Computed values

| Formula | Space group | Method | Log moment slope with log volume | Hydrostatic bulk modulus [GPa] |
|---|---|---|---|---|
| intermetallic V3PdAg | I4mm | DFT (r2SCAN) | 3.15 | 138 |
| intermetallic NbFeRu2 | P4/mmm | DFT (r2SCAN) | 0.60 | 233 |